a Si dangling bond (backed by three N) with B in place of the Si near the interface of SiO2 on Si3N4, 6.8 Å into the amorphous Si3N4 from interface 1 / hybrid DFT (HSE06) (remark: one site in one model; this method missed its lab check) / (0/-2) charge transition level above the VBM of amorphous Si$_3$N$_4$: 3.03 eV